Simulation summary

[PBEsol] Na₂In₂GeS₆ (space group Cc), +0.8% [001] uniaxial strain: strain energy per atom = 0.122 meV atom⁻¹, σ (uniaxial, tension positive) = 0.285 GPa